Simulation summary

Compound & Case & Method & Remark & Result \\
\hline
reaction [CuBr(H$_{2}$O)$_{4}$]⁺ + Br⁻ ⇌ [CuBr$_{2}$(H$_{2}$O)$_{3}$] + H$_{2}$O in aqueous solution & - & ωB97M-V/SMD//B3LYP-D4 with no outer waters & this method missed its lab check; the method's mean absolute error on like measurements is 9.3 log units & log10 of the association constant at 25 °C 6.3; standard reaction Gibbs energy at 25 °C -35.8 kJ/mol \\
the aqueous equilibrium [Ba(H2O)9]²⁺ + HO2⁻ ⇌ [Ba(HO2)(H2O)8]⁺ + H2O & ligand, in any protonation state: peroxide & ωB97M-V/SMD//B3LYP-D4 with no outer waters & this method missed its lab check; the method's mean absolute error on like measurements is 9.3 log units & log10 of the association constant at 25 °C 4.5; standard reaction Gibbs energy at 25 °C -25.9 kJ/mol \\
aqueous-phase ligand exchange [Pd(C$_{2}$O$_{4}$)(H$_{2}$O)$_{2}$] + C$_{2}$O$_{4}$²⁻ → [Pd(C$_{2}$O$_{4}$)$_{2}$]²⁻ + 2 H$_{2}$O & ligand, in any protonation state: oxalate & ωB97M-V/SMD//B3LYP-D4 with no outer waters & this method missed its lab check; the method's mean absolute error on like measurements is 9.3 log units & log10 of the association constant at 25 °C 16.0; standard reaction Gibbs energy at 25 °C -91.1 kJ/mol \\
aqueous complex formation ([Sn(NH$_{2}$OH)(H$_{2}$O)$_{4}$]^2+ + NH$_{2}$OH = [Sn(NH$_{2}$OH)$_{2}$(H$_{2}$O)$_{2}$]^2+ + 2 H$_{2}$O) & ligand, in any protonation state: hydroxylamine & LC-ωPBE-D3(BJ)/SMD//B3LYP-D4 with no outer waters & the same calculation in ωB97M-V/SMD missed its lab check; the method's mean absolute error on like measurements is 10.4 log units & log10 of the association constant at 25 °C 5.2 \\
the aqueous equilibrium [Pd(C2H8N2)(H2O)2]²⁺ + C2H8N2 ⇌ [Pd(C2H8N2)2]²⁺ + 2 H2O & ligand, in any protonation state: ethylenediamine & ωB97M-V/SMD//B3LYP-D4 with 12 explicit outer waters & this method missed its lab check; the method's mean absolute error on like measurements is 2.5 log units; a structure keeps a stray imaginary mode & log10 of the association constant at 25 °C 19.1; standard reaction Gibbs energy at 25 °C -108.7 kJ/mol \\
aqueous-phase ligand exchange [Sn(C$_{3}$H$_{2}$O$_{4}$)(H$_{2}$O)$_{2}$] + C$_{3}$H$_{2}$O$_{4}$²⁻ → [Sn(C$_{3}$H$_{2}$O$_{4}$)$_{2}$]²⁻ + 2 H$_{2}$O & ligand, in any protonation state: malonate & PBE0-D3(BJ)/SMD//B3LYP-D4 with 12 explicit outer waters & the same calculation in ωB97M-V/SMD missed its lab check; the method's mean absolute error on like measurements is 3.3 log units & log10 of the association constant at 25 °C 3.0 \\
formation of [In(C$_{2}$H$_{8}$N$_{2}$)$_{3}$]³⁺ from [In(C$_{2}$H$_{8}$N$_{2}$)$_{2}$(H$_{2}$O)$_{2}$]³⁺ and C$_{2}$H$_{8}$N$_{2}$ in aqueous solution with release of 2 H$_{2}$O & ligand, in any protonation state: ethylenediamine & PBE0-D3(BJ)/SMD//B3LYP-D4 with 12 explicit outer waters & the same calculation in ωB97M-V/SMD missed its lab check; the method's mean absolute error on like measurements is 3.3 log units; a structure keeps a stray imaginary mode & log10 of the association constant at 25 °C 7.3 \\
formation of [Ga(NH$_{2}$OH)$_{3}$(H$_{2}$O)$_{3}$]³⁺ from [Ga(NH$_{2}$OH)$_{2}$(H$_{2}$O)$_{4}$]³⁺ and NH$_{2}$OH in water with loss of H$_{2}$O & ligand, in any protonation state: hydroxylamine & DLPNO-CCSD(T)/CBS//B3LYP-D4 plus ωB97M-V/SMD solvation with no outer waters & the same calculation in ωB97M-V/SMD missed its lab check; the method's mean absolute error on like measurements is 9.5 log units & log10 of the association constant at 25 °C 4.7 \\
aqueous complexation of [Fe(H$_{2}$O)$_{6}$]³⁺ with the dianion C$_{8}$H$_{4}$O$_{4}$²⁻ yielding [Fe(C$_{8}$H$_{4}$O$_{4}$)(H$_{2}$O)$_{4}$]⁺ plus 2 H$_{2}$O & ligand, in any protonation state: phthalate & ωB97M-V/SMD//B3LYP-D4 with no outer waters & this method missed its lab check; the method's mean absolute error on like measurements is 9.3 log units & log10 of the association constant at 25 °C 24.6; standard reaction Gibbs energy at 25 °C -140.3 kJ/mol \\
the aqueous equilibrium [Cd(C2H3N3)(H2O)5]²⁺ + C2H3N3 ⇌ [Cd(C2H3N3)2(H2O)4]²⁺ + H2O & ligand, in any protonation state: 1,2,4-triazole & r²SCAN-D4/SMD//B3LYP-D4 with no outer waters & the same calculation in ωB97M-V/SMD missed its lab check; the method's mean absolute error on like measurements is 10.1 log units & log10 of the association constant at 25 °C 0.0 \\
the aqueous equilibrium [Mn(C2H4NO2)(H2O)4]⁺ + C2H4NO2⁻ ⇌ [Mn(C2H4NO2)2(H2O)2] + 2 H2O & ligand, in any protonation state: glycinate & ωB97M-V/C-PCM//B3LYP-D4 with no outer waters & the same calculation in ωB97M-V/SMD missed its lab check & log10 of the association constant at 25 °C 11.8 \\
the aqueous equilibrium [Pb(CH2N5)(H2O)4]⁺ + CH2N5⁻ ⇌ [Pb(CH2N5)2(H2O)3] + H2O & ligand, in any protonation state: 5-aminotetrazolate & ωB97M-V/SMD//B3LYP-D4 with 12 explicit outer waters & this method missed its lab check; the method's mean absolute error on like measurements is 2.5 log units & log10 of the association constant at 25 °C 1.5; standard reaction Gibbs energy at 25 °C -8.5 kJ/mol \\
solution-phase equilibrium H$_{3}$SiO$_{4}$⁻ + [Bi(H$_{3}$SiO$_{4}$)(H$_{2}$O)$_{7}$]²⁺ ⇌ [Bi(H$_{3}$SiO$_{4}$)$_{2}$(H$_{2}$O)$_{3}$]⁺ + 4 H$_{2}$O (solvent: water) & ligand, in any protonation state: silicate & ωB97M-V/SMD//B3LYP-D4 with 12 explicit outer waters & this method missed its lab check; the method's mean absolute error on like measurements is 2.5 log units; a structure keeps a stray imaginary mode & log10 of the association constant at 25 °C 10.2; standard reaction Gibbs energy at 25 °C -58.4 kJ/mol \\
solution-phase equilibrium C$_{6}$H$_{12}$NO$_{4}$⁻ + [Co(H$_{2}$O)$_{6}$]²⁺ ⇌ [Co(C$_{6}$H$_{12}$NO$_{4}$)(H$_{2}$O)$_{2}$]⁺ + 4 H$_{2}$O (solvent: water) & ligand, in any protonation state: bicinate & PBE0-D3(BJ)/SMD//B3LYP-D4 with 12 explicit outer waters & the same calculation in ωB97M-V/SMD missed its lab check; the method's mean absolute error on like measurements is 3.3 log units & log10 of the association constant at 25 °C 13.5 \\
uptake of dissolved C$_{2}$H$_{3}$N$_{3}$ by the aqueous [Au(C$_{2}$H$_{3}$N$_{3}$)(H$_{2}$O)]⁺ cation to form [Au(C$_{2}$H$_{3}$N$_{3}$)$_{2}$]⁺ with loss of one H$_{2}$O & ligand, in any protonation state: 1,2,4-triazole & PBE0-D3(BJ)/SMD//B3LYP-D4 with 12 explicit outer waters & the same calculation in ωB97M-V/SMD missed its lab check; the method's mean absolute error on like measurements is 3.3 log units & log10 of the association constant at 25 °C 7.5 \\
the aqueous equilibrium [Pt(C2O4)(H2O)2] + C2O4²⁻ ⇌ [Pt(C2O4)2]²⁻ + 2 H2O & ligand, in any protonation state: oxalate & ωB97M-V/SMD//B3LYP-D4 with 12 explicit outer waters & this method missed its lab check; the method's mean absolute error on like measurements is 2.5 log units & log10 of the association constant at 25 °C 4.9; standard reaction Gibbs energy at 25 °C -28.0 kJ/mol \\
aqueous reaction [Ba(H$_{2}$O)$_{9}$]2+ + C$_{2}$H$_{4}$O$_{7}$P$_{2}$4- ⇄ [Ba(C$_{2}$H$_{4}$O$_{7}$P$_{2}$)(H$_{2}$O)$_{4}$]2- + 5 H$_{2}$O & ligand, in any protonation state: 1-hydroxyethane-1,1-diphosphonate & r²SCAN-D4/SMD//B3LYP-D4 with 12 explicit outer waters & the same calculation in ωB97M-V/SMD missed its lab check; the method's mean absolute error on like measurements is 2.9 log units & log10 of the association constant at 25 °C 6.4 \\
aqueous complexation of the [Pt(C$_{2}$H$_{4}$NO$_{2}$)(H$_{2}$O)$_{2}$]⁺ cation by the C$_{2}$H$_{4}$NO$_{2}$⁻ anion to produce [Pt(C$_{2}$H$_{4}$NO$_{2}$)$_{2}$] + 2 H$_{2}$O & ligand, in any protonation state: glycinate & DLPNO-CCSD(T)/CBS//B3LYP-D4 plus ωB97M-V/SMD solvation with no outer waters & the same calculation in ωB97M-V/SMD missed its lab check; the method's mean absolute error on like measurements is 9.5 log units & log10 of the association constant at 25 °C 26.1 \\
the aqueous equilibrium [Ce(H2O)8]³⁺ + P2O7⁴⁻ ⇌ [Ce(P2O7)(H2O)6]⁻ + 2 H2O & ligand, in any protonation state: pyrophosphate & PBE0-D3(BJ)/SMD//B3LYP-D4 with 12 explicit outer waters & the same calculation in ωB97M-V/SMD missed its lab check; the method's mean absolute error on like measurements is 3.3 log units & log10 of the association constant at 25 °C 15.6 \\
the aqueous equilibrium [Ce(C2H4NO2)2(H2O)5]⁺ + C2H4NO2⁻ ⇌ [Ce(C2H4NO2)3(H2O)3] + 2 H2O & ligand, in any protonation state: glycinate & r²SCAN-D4/SMD//B3LYP-D4 with no outer waters & the same calculation in ωB97M-V/SMD missed its lab check; the method's mean absolute error on like measurements is 10.1 log units; Ce's f orbital was held fixed, which can move it by several kJ/mol & log10 of the association constant at 25 °C 7.9 \\
the aqueous equilibrium [Ce(H2O)9]⁴⁺ + SO4²⁻ ⇌ [Ce(SO4)(H2O)7]²⁺ + 2 H2O & ligand, in any protonation state: sulfate & r²SCAN-D4/SMD//B3LYP-D4 with no outer waters & the same calculation in ωB97M-V/SMD missed its lab check; the method's mean absolute error on like measurements is 10.1 log units & log10 of the association constant at 25 °C 23.9 \\
the aqueous equilibrium [Co(H2O)6]²⁺ + C6H15NO3 ⇌ [Co(C6H15NO3)(H2O)2]²⁺ + 4 H2O & ligand, in any protonation state: triethanolamine & r²SCAN-D4/SMD//B3LYP-D4 with 12 explicit outer waters & the same calculation in ωB97M-V/SMD missed its lab check; the method's mean absolute error on like measurements is 2.9 log units & log10 of the association constant at 25 °C 8.1 \\
formation of [Co(C$_{3}$H$_{4}$N$_{2}$)$_{2}$(H$_{2}$O)$_{4}$]³⁺ from [Co(C$_{3}$H$_{4}$N$_{2}$)(H$_{2}$O)$_{5}$]³⁺ and C$_{3}$H$_{4}$N$_{2}$ in water with loss of H$_{2}$O & ligand, in any protonation state: pyrazole & r²SCAN-D4/SMD//B3LYP-D4 with 12 explicit outer waters & the same calculation in ωB97M-V/SMD missed its lab check; the method's mean absolute error on like measurements is 2.9 log units & log10 of the association constant at 25 °C 6.7 \\
the aqueous equilibrium [Cr(CH3N5)(OH)(H2O)4]²⁺ + CH2N5⁻ ⇌ [Cr(CH3N5)2(OH)2(H2O)2]⁺ + H2O & ligand, in any protonation state: 5-aminotetrazolate & ωB97M-V/C-PCM//B3LYP-D4 with no outer waters & the same calculation in ωB97M-V/SMD missed its lab check & log10 of the association constant at 25 °C 13.5 \\
the aqueous equilibrium [V(H2O)6]³⁺ + HPO4²⁻ ⇌ [V(H2PO4)(OH)(H2O)4]⁺ + H2O & ligand, in any protonation state: phosphate & PBE0-D3(BJ)/SMD//B3LYP-D4 with no outer waters & the same calculation in ωB97M-V/SMD missed its lab check; the method's mean absolute error on like measurements is 10.0 log units & log10 of the association constant at 25 °C 27.4 \\